First-principles data

ordered Sn0.5Si0.5O2 (space group P2) was studied in SevenNet-0+D3(BJ) (machine-learned potential), where its E_form equals -2.1 eV/atom. Within LDA, ScB5P6 (space group Amm2) (keeping the AlB5P6 lattice) is found to have a N(E) within ~0.4 eV of EF of 0.177 states/eV per atom. Sb2GaP2As (space group P3m1) was studied in HSE06+D3(BJ), where its calculated E_gap equals 0.0 eV. Ga3V3P8 (space group P-6) was studied in r²SCAN+rVV10, where its N(E) within ~0.4 eV of EF equals 0.376 states/eV per atom.